{"compound": "conversion of adsorbed MoF2 and adsorbed hydrogen into adsorbed MoF and adsorbed HF on Mo(321)", "method": "RPBE//rev-vdW-DF2", "remark": "this method puts whole depositions too far uphill", "reaction energy E_rxn, non-interacting separate adsorbates [eV]": 1.22}